crystal; system; method; remark; result
Ga vacancy near the buried interface between amorphous HfO₂ (top) and amorphous InGaZnO₄ (bottom); 1.0 Å into the a-InGaZnO₄ from interface 1; HISS; "one site in one model; shallow levels aren't counted; the defect moves or rebonds away from this site; includes a wider rearrangement of the stack; a broken-symmetry spin state"; "most stable defect charge state with the Fermi energy at the amorphous InGaZnO₄ valence-band edge 4 e; q(EF = E_CBM), a-InGaZnO₄ -3 e"
V_O–N complex near the a-Al₂O₃/a-InGaZnO₄ interface; 0.7 Å into the a-InGaZnO₄ from interface 2; r²SCAN; "one site in one model; shallow levels aren't counted; the passivant doesn't stay bonded at the defect; includes a wider rearrangement of the stack; a more oxidized form may be more stable; its depth differs with its charge"; most stable defect charge state with the Fermi energy at the amorphous InGaZnO₄ valence-band edge 5 e
Zn on Si's site near the interface of amorphous SiO2 on amorphous InGaZnO4; 5.7 Å into the amorphous SiO2 from interface 2, at a site bonded to 4 O; r²SCAN; "one site in one model; shallow levels aren't counted; includes a wider rearrangement of the stack"; "most stable defect charge state with the Fermi energy at the amorphous InGaZnO₄ valence-band edge 0.00 e; q(EF = E_CBM), a-InGaZnO₄ -2 e"